Computed values

r2SCAN gives tetragonal Ca2Au5Si2 in P4/mmm, no. 123 a mean Bader basin volume (Ca) of 12.8 Å³, a mean Bader basin volume (Au) of 23.7 Å³ and a mean Bader basin volume (Si) of 15.0 Å³.
r2SCAN predicts that cubic Sr2ZrNbO6 in Fm-3m, no. 225 has a mean Bader basin volume (Sr) of 17.1 Å³, a mean Bader basin volume (Zr) of 10.0 Å³, a mean Bader basin volume (Nb) of 9.4 Å³ and a mean Bader basin volume (O) of 13.9 Å³.
r²SCAN+rVV10 predicts that orthorhombic Tl5SeBr2F in Cmc2_1, no. 36 has a mean Bader basin volume (Tl) of 30.2 Å³, a mean Bader basin volume (Se) of 34.1 Å³, a mean Bader basin volume (Br) of 33.5 Å³ and a mean Bader basin volume (F) of 15.1 Å³.
r²SCAN+rVV10 gives GeO in Pbcm a mean Bader basin volume (Ge) of 17.7 Å³ and a mean Bader basin volume (O) of 12.0 Å³.
r²SCAN+rVV10 predicts that rhombohedral ordered Mg0.75Cd0.25Br2 in R-3m, no. 166 has a mean Bader basin volume (Mg) of 5.9 Å³, a mean Bader basin volume (Cd) of 16.5 Å³ and a mean Bader basin volume (Br) of 36.4 Å³.
r2SCAN gives tetragonal Y5Cu2Ag in I4/mcm, no. 140 a mean Bader basin volume (Y) of 20.2 Å³, a mean Bader basin volume (Cu) of 29.2 Å³ and a mean Bader basin volume (Ag) of 38.5 Å³.
r2SCAN gives Ag2SiS3 in P21/c a mean Bader basin volume (Ag) of 20.4 Å³, a mean Bader basin volume (Si) of 6.0 Å³ and a mean Bader basin volume (S) of 27.4 Å³.
r2SCAN predicts that monoclinic K3Sr2RhO6 in C2/m, no. 12 has a mean Bader basin volume (K) of 18.9 Å³, a mean Bader basin volume (Sr) of 16.8 Å³, a mean Bader basin volume (Rh) of 11.0 Å³ and a mean Bader basin volume (O) of 15.2 Å³.
r²SCAN+rVV10 predicts that monoclinic Rb2LiPaTe4 in P2/m, no. 10 has a mean Bader basin volume (Rb) of 29.9 Å³, a mean Bader basin volume (Li) of 4.5 Å³, a mean Bader basin volume (Pa) of 22.5 Å³ and a mean Bader basin volume (Te) of 50.7 Å³.
r2SCAN predicts that LiMgPdSn-type CrFeCoAl has a mean Bader basin volume (Cr) of 10.6 Å³, a mean Bader basin volume (Fe) of 15.6 Å³, a mean Bader basin volume (Co) of 15.1 Å³ and a mean Bader basin volume (Al) of 5.9 Å³.
r2SCAN gives monoclinic Ba3MgSn in P2_1/c, no. 14 a mean Bader basin volume (Ba) of 36.5 Å³, a mean Bader basin volume (Mg) of 47.1 Å³ and a mean Bader basin volume (Sn) of 59.2 Å³.
r2SCAN gives Ti4In3Ga in P4/mmm a mean Bader basin volume (Ti) of 13.5 Å³, a mean Bader basin volume (In) of 24.0 Å³ and a mean Bader basin volume (Ga) of 19.9 Å³.